{"formula": "tetragonal AgBiMo4O14", "sg": "No. 79", "case": "holes", "xc": "HSE06 + spin-orbit coupling", "remark": "The holes are so heavy that they may hop rather than move in bands, which the calculation assumes", "Seebeck coefficient at 600 K (doping 1e+18 per cm³) [μV/K]": 760, "Seebeck coefficient at 600 K (doping 1e+19 per cm³) [μV/K]": 562, "Seebeck coefficient at 600 K (doping 1e+20 per cm³) [μV/K]": 362, "Seebeck coefficient at 600 K (doping 1e+21 per cm³) [μV/K]": 152}
{"formula": "columbite-type NiV2O6", "sg": "No. 60", "xc": "r²SCAN+U", "highest phonon frequency [cm-1]": 908, "highest longitudinal phonon frequency at gamma [cm-1]": 904, "mean phonon frequency [cm-1]": 410, "Debye temperature of the mean phonon frequency [K]": 787, "widest phonon gap [cm-1]": 0, "zero point energy [meV/atom]": 76.3}
{"formula": "monoclinic Zr2TiSe6", "sg": "No. 12", "xc": "r²SCAN + spin-orbit coupling", "remark": "The undoped crystal's own electrons and holes change the coefficient by 10 μV/K or more up to 10¹⁹ per cm³ at 300 K, up to 10²⁰ at 600 K and up to 10²⁰ at 900 K, and the second set's often at heavier doping and lower temperature too. Those values hang on the gap, and on giving electrons and holes the same relaxation time. r2SCAN usually makes a gap too narrow. HSE06 gives these bands a gap of 0.47 eV", "undoped Seebeck coefficient (third, 300 K) [μV/K]": 110, "undoped Seebeck coefficient (third, 600 K) [μV/K]": 183, "undoped Seebeck coefficient (third, 900 K) [μV/K]": 182}
{"formula": "alpha′-Ag3In", "sg": "No. 221", "xc": "DFT (r2SCAN)", "nearest neighbours (Ag–Ag) [Å]": 2.96, "nearest neighbours (Ag–In) [Å]": 2.96}
{"formula": "ZnRu2O6", "sg": "P321", "case": "at 300 K", "xc": "DFT (r2SCAN)", "lattice thermal conductivity [W/(m K)]": 11, "isotopically pure lattice thermal conductivity [W/(m K)]": 11, "lattice thermal conductivity in 100 nm grains [W/(m K)]": 5.7, "lattice thermal diffusivity [mm²/s]": 3.5, "isochoric heat capacity [MJ/(m³ K)]": 3.07, "heat capacity weighted anharmonic linewidth percent of frequency": 1.6}
{"formula": "tetragonal LaBiOS2", "sg": "No. 129", "xc": "r²SCAN + spin-orbit coupling", "remark": "The undoped crystal's own electrons and holes change the coefficient by 10 μV/K or more up to 10¹⁸ per cm³ at 600 K and up to 10¹⁹ at 900 K, and the second set's often at heavier doping and lower temperature too. Those values, of which some even have their sign reversed, hang on the gap, and on giving electrons and holes the same relaxation time. r2SCAN usually makes a gap too narrow. HSE06 gives these bands a gap of 0.68 eV", "undoped carriers of each sign (300 K) [per cm³]": 2.6e+15, "undoped carriers of each sign (600 K) [per cm³]": 7e+17, "undoped carriers of each sign (900 K) [per cm³]": 5.9e+18}
{"formula": "monoclinic IrAsS4", "sg": "No. 12", "case": "T = 300 K", "xc": "r²SCAN+rVV10", "median speed (heat carriers along the best direction) [km/s]": 2.8, "median lifetime (heat carriers along the best direction) [ps]": 17}
{"formula": "tetragonal Mg14MnVO16", "sg": "No. 123", "xc": "r²SCAN+U and HSE06", "strongest infrared line [cm-1]": 390, "strongest infrared line's intensity [km/mol]": 9513, "total infrared intensity [km/mol]": 19231, "highest polar longitudinal frequency [cm-1]": 707}
{"formula": "triclinic C4H9NaO7", "sg": "No. 2", "xc": "r²SCAN+rVV10 and r²SCAN", "electron Frohlich coupling": 7.65, "mean longitudinal polar phonon [meV]": 54}
{"formula": "orthorhombic K2ZnSi2O6", "sg": "No. 20", "xc": "DFT (r2SCAN)", "remark": "signs depend on the cell's orientation", "Pockels coefficient (r63) [pm/V]": 0.80, "Pockels coefficient (r41) [pm/V]": 0.25, "Pockels coefficient (r52) [pm/V]": 0.04}
{"formula": "Ga2TeSeS", "sg": "Cc", "case": "at 300 K", "xc": "r²SCAN+rVV10", "frequency below which heat is carried (50%) [cm-1]": 28, "frequency below which heat is carried (90%) [cm-1]": 79}
{"formula": "cubic Sc2GeSe4", "sg": "No. 227", "xc": "r²SCAN + spin-orbit coupling", "remark": "The undoped crystal's own electrons and holes change the coefficient by 10 μV/K or more up to 10¹⁸ per cm³ at 600 K and up to 10¹⁹ at 900 K, and the second set's often at heavier doping and lower temperature too. Those values hang on the gap, and on giving electrons and holes the same relaxation time. r2SCAN usually makes a gap too narrow. HSE06 gives these bands a gap of 1.19 eV", "undoped Seebeck coefficient (600 K) [μV/K]": 145, "undoped Seebeck coefficient (900 K) [μV/K]": 146}